{"compound": "IrCu2Al4", "space_group": "Cmmm, orthorhombic", "system": "neutral copper vacancy, supercell size: 28 atoms", "method": "HSEsol", "density of electronic states g(E) within roughly 0.4 eV on either side of the Fermi level [states/eV per atom]": 0.205}
{"compound": "Zr5InPb3", "space_group": "P63/mcm, hexagonal", "system": "substitutional zinc on the indium site, on 1 of 4 sublattice sites", "method": "PET-MAD-S 1.6 (machine-learned potential)", "energy of substitution [eV]": -0.22}
{"compound": "SiP2O7", "space_group": "P21/c", "system": "Ga substituting for Si, 1 in 4", "method": "SevenNet-l3i5 (machine-learned potential)", "energy of substitution [eV]": 3.48}
{"compound": "Sc5CoAg4", "space_group": "P4/mmm, tetragonal", "system": "(101) surface plane, 9.6-Å-thick slab", "method": "MACE-MPA-0 (machine-learned potential)", "surface energy per unit area [J/m²]": 1.20}
{"compound": "Sr2SbBr", "system": "(001) surface slab, roughly 10 Å in thickness, a {100} face of the cubic parent, outermost antimony substituted with bismuth", "method": "r2SCAN", "calculated band gap Eg [eV]": 1.33}
{"compound": "B20 CoSi", "space_group": "P213", "system": "Fe substituting for Si, 1 in 16", "method": "r2SCAN", "remark": "doubtful: the moment doesn't fit the electron count, so bands are partly filled on this k-mesh", "net spin magnetisation per cell [μ_B]": 5.554, "maximum spin magnetic moment on a single atom [μ_B]": 3.160}
{"compound": "LaZnPO", "space_group": "P4/nmm, tetragonal", "system": "(101) surface plane, 3.6-Å-thick slab", "method": "PBEsol", "surface energy per unit area [J/m²]": 0.77}
{"compound": "NbW3Mo2C3", "space_group": "P3m1, trigonal", "system": "substitutional manganese on the niobium site, on 1 of 4 sublattice sites", "method": "r2SCAN", "density of electronic states g(E) within roughly 0.4 eV on either side of the Fermi level [states/eV per atom]": 0.452}
{"compound": "LaNi2In", "space_group": "R-3m, rhombohedral", "system": "(11-20) surface plane, 4.4-Å-thick slab", "method": "PBEsol", "surface energy per unit area [J/m²]": 1.26}
{"compound": "Sb2SnSe5", "space_group": "P1", "system": "neutral Sb vacancy (site 1 of 2), 32-atom cell", "method": "r2SCANh", "remark": "doubtful", "calculated largest eigenvalue gap in the neighborhood of the Fermi level [eV]": 1.151}
{"compound": "Sc4BBr3Cl2", "space_group": "P-1, triclinic", "system": "substitutional iodine on the bromine site (site 1 of 2), on 1 of 9 sublattice sites", "method": "MACE-MPA-0 (machine-learned potential)", "energy of substitution [eV]": 0.88}
{"compound": "VWFe2", "space_group": "P4/mmm, tetragonal", "system": "(110) surface plane, 3.9-Å-thick slab", "method": "LDA", "net spin moment [μ_B/atom]": 0.20}
{"compound": "CoPt", "space_group": "P4/nmm, tetragonal", "system": "(001) surface plane, 14.4-Å-thick slab", "method": "r2SCAN", "workfunction [eV]": 5.51}
{"compound": "ScGe3", "space_group": "Cmcm, orthorhombic", "method": "r2SCAN", "cell parameter a [Å]": 3.877, "b lattice parameter [Å]": 19.92, "unit-cell parameter c [Å]": 3.829, "density ρ [g/cm^3]": 5.906, "average nearest-neighbor distance [Å]": 2.590, "shortest interatomic distance [Å]": 2.499}
{"compound": "HfN", "space_group": "P63/mmc", "system": "(10-10) surface, 8.1 Å film", "method": "vdW-DF-cx", "workfunction [eV]": 3.23, "observed": "HfN (Fm-3m): work function 3.7 eV"}
{"compound": "BaMgAu", "space_group": "P-62m", "system": "(10-10) surface, 14.0 Å film", "method": "rMS-RPBEl", "remark": "doubtful: it includes the strain energy of another functional's geometry", "surface energy per unit area [J/m²]": 0.52}
{"compound": "Zr4NbAu3", "space_group": "P4/mmm, tetragonal", "system": "substitutional hafnium on the niobium site, on 1 of 4 sublattice sites", "method": "PBEsol", "density of electronic states g(E) within roughly 0.4 eV on either side of the Fermi level [states/eV per atom]": 0.959}
{"compound": "europium dicarbide", "space_group": "I4/mmm, tetragonal", "system": "(100) surface plane, 3.8-Å-thick slab", "method": "HISS", "net spin moment [μ_B/atom]": 2.33}
{"compound": "MnAl", "system": "(100) film, about 8 Å thick (on the ordered crystal's own axes)", "method": "LDA", "net spin moment [μ_B/atom]": 1.14}
{"compound": "CuSbTe", "space_group": "P213, cubic", "system": "substitutional selenium on the tellurium site, on 1 of 8 sublattice sites", "method": "LDA", "density of electronic states g(E) within roughly 0.4 eV on either side of the Fermi level [states/eV per atom]": 0.496}
{"compound": "ordered In0.75Ga0.25Te0.5Se0.5", "space_group": "Pm, monoclinic", "system": "2D slab, 2-layer stack", "method": "HSE06+D3", "calculated band gap Eg [eV]": 1.52}
{"compound": "Ti5TaCo6", "space_group": "Cmmm, orthorhombic", "system": "(010) surface plane, 12.5-Å-thick slab", "method": "r2SCAN", "remark": "doubtful", "workfunction [eV]": 4.17}
{"compound": "Au6CuIn2", "space_group": "P42/mnm, tetragonal", "method": "PET-OMat-S (machine-learned potential)", "volume [Å^3/atom]": 18.1}
{"compound": "gadolinium oxide", "system": "(0001) surface slab, thickness of about 12 Å, with substitution of the outermost O by S", "method": "PBEsol", "average nearest-neighbor distance [Å]": 2.438, "thickness between the outermost atoms [Å]": 11.62, "distance from a substituted site to the nearest host atom in the film [Å]": 2.579}